First-principles data

- Sb2Te3, recoiling Te atom, tetradymite structure, bonded to 6 Sb, 140-atom cell at 0 K, at r2SCAN+rVV10's lattice, kicked along [0.66 -1 0.34 -0.02], 48° from pointing at a bonded neighbour, on a line that passes 0.9 Å from the Te atom 4.2 Å ahead: r2SCAN molecular dynamics peak kinetic energy of the most energetic secondary recoil for a primary recoil of 6.91 eV 0.8 eV, peak kinetic energy of the most energetic secondary recoil for a primary recoil of 9.95 eV 1.4 eV, peak kinetic energy of the most energetic secondary recoil for a primary recoil of 11.9 eV 2.3 eV, peak kinetic energy of the most energetic secondary recoil for a primary recoil of 14.3 eV 3.6 eV, peak kinetic energy of the most energetic secondary recoil for a primary recoil of 15.7 eV 4.4 eV, peak kinetic energy of the most energetic secondary recoil for a primary recoil of 17.2 eV 5.3 eV
- AlF<sub>3</sub>, knocked-on aluminum atom, α-AlF3 structure, bonded to 6 F, 176-atom cell at 0 K, kicked about 3° off [10-10], 40° from pointing at a bonded neighbour, on a line that passes 1.1 Å from the F atom 1.4 Å ahead: r2SCAN molecular dynamics peak kinetic energy of the most energetic secondary recoil for a primary recoil of 35.7 eV 5.3 eV, peak kinetic energy of the most energetic secondary recoil for a primary recoil of 42.8 eV 6.1 eV, peak kinetic energy of the most energetic secondary recoil for a primary recoil of 51.4 eV 9.3 eV, peak kinetic energy of the most energetic secondary recoil for a primary recoil of 61.6 eV 12.6 eV, peak kinetic energy of the most energetic secondary recoil for a primary recoil of 74 eV 15.6 eV, peak kinetic energy of the most energetic secondary recoil for a primary recoil of 81 eV 16.8 eV
- HfO<sub>2</sub>, knocked-on hafnium atom, monoclinic baddeleyite structure, axes a < b < c, β = 99°, bonded to 7 O, 192-atom cell at 0 K, kicked along [0.39 -0.19 -1], 57° from pointing at a bonded neighbour, on a line that passes 1.2 Å from the O atom 3.5 Å ahead: r2SCAN molecular dynamics peak kinetic energy of the most energetic secondary recoil for a primary recoil of 35.7 eV 4.5 eV, peak kinetic energy of the most energetic secondary recoil for a primary recoil of 39.1 eV 4.9 eV, peak kinetic energy of the most energetic secondary recoil for a primary recoil of 46.9 eV 5.7 eV, peak kinetic energy of the most energetic secondary recoil for a primary recoil of 51.4 eV 6.5 eV
- Al<sub>2</sub>O<sub>3</sub>, knocked-on aluminum atom, corundum structure, bonded to 6 O, 190-atom cell at 0 K, kicked about 3° off [000-1], 61° from pointing at a bonded neighbour, on a line that passes 0.2 Å from the Al atom 3.8 Å ahead: r2SCAN molecular dynamics peak kinetic energy of the most energetic secondary recoil for a primary recoil of 35.7 eV 11.5 eV, peak kinetic energy of the most energetic secondary recoil for a primary recoil of 42.8 eV 17.2 eV, peak kinetic energy of the most energetic secondary recoil for a primary recoil of 51.4 eV 24.7 eV, peak kinetic energy of the most energetic secondary recoil for a primary recoil of 56.3 eV 29.0 eV, peak kinetic energy of the most energetic secondary recoil for a primary recoil of 61.6 eV 33.7 eV